Computed values

Compound & Symmetry & Case & Theory & Remark & Substitution energy [eV] \\
\hline
CaRhP & P213 & S_P defect, 1 in 8 & r²SCAN+SOC & doubtful: it includes the strain energy of another functional's geometry & -0.13 \\
Heusler Co2MnGa & Fm-3m & Au_Mn defect, 1 in 8 & r2SCAN & - & 1.43 \\
Bi2Si3O9 & P63/m & Se_O defect (next to 2 Si), 1 in 18 & PBEsol & - & 4.83 \\
SrPd4In6 & I-42m & Ag substituting for Pd, 1 in 12 & PBEsol & - & 0.91 \\
Ru3Pt4NiAl4 & Cm & Au_Pt defect (next to 3 Al and 5 Ru), 1 in 12 & PBEsol & - & 0.82 \\
La5Ru3Ga2 & I213 & Al_Ga defect, 1 in 8 & N12 & doubtful: it includes the strain energy of another functional's geometry & 0.23 \\
SrFe2P4 & I4/mmm & Se_P defect, 1 in 16 & HSE06 & - & 0.90 \\
MgLaNi4 & F-43m & Cd substituting for Mg, 1 in 4 & r2SCAN & - & 0.16 \\
ordered In0.2Ga0.8P0.6As0.4 & I-4m2 & Se_As defect, 1 in 6 & r2SCAN & - & 0.62 \\
ordered Ga0.125Al0.875P0.375As0.625 & Pm & Ge_Al defect (site 6 of 7), 1 in 14 & LDA & doubtful: it includes the strain energy of another functional's geometry & 1.78 \\
chalcopyrite CuBS2 & - & Na_Cu defect, 1 in 10 & PET-OMat-S (machine-learned potential) & - & -0.51 \\
Pb3O4 & P42/mbc & Na substituting for Pb (6-fold site), 1 in 12 & r²SCAN+rVV10 & - & 2.76 \\
B2 PdCu & Pm-3m & Ta substituting for Cu, 1 in 16 & r2SCAN & - & -1.95 \\
anti-CdI2-type Ti2O & P-3m1 & H_O defect, 1 in 9 & r²SCAN+D3(BJ) & - & 5.25 \\
K2InBiCl6 & R3 & Sr substituting for K (site 2 of 2), 1 in 8 & r²SCAN+D3(BJ) & - & -0.36 \\
ordered Mg0.5Zn0.5O & Pm & H_O defect (site 2 of 6), 1 in 16 & LDA & doubtful: it includes the strain energy of another functional's geometry & 5.78 \\
δ′-Ti2N & I41/amd & Y_Ti defect, 1 in 20 & r2SCAN & - & 1.54 \\
MgZn5S4Se2 & Cm & Ga_Zn defect (site 4 of 5), 1 in 10 & HSE06 & doubtful: it includes the strain energy of another functional's geometry & 1.85 \\
Ba2Pt5Au5 & Pmmm & Pd_Au defect (6-fold site), 1 in 10 & HSE06 & doubtful: it includes the strain energy of another functional's geometry & 0.13 \\
Hf2NbC3 & P-3m1 & Ti_Nb defect, 1 in 4 & BEEF-vdW & - & -0.41 \\
Cu5Si2S7 & P1 & Cd_Cu defect (site 3 of 3), 1 in 10 & r2SCAN & - & -0.54 \\
Ni3Si & Pm-3m & Ir_Si defect, 1 in 8 & r²SCAN+SOC & - & 2.74 \\
Cs2Li3GaO4 & Ibam & Ni substituting for Li (site 2 of 2), 1 in 12 & HSE06 & doubtful: it includes the strain energy of another functional's geometry & 2.47 \\
Cs2AuBi & Cmcm & P_Bi defect, 1 in 8 & LDA & doubtful: it includes the strain energy of another functional's geometry & -0.16 \\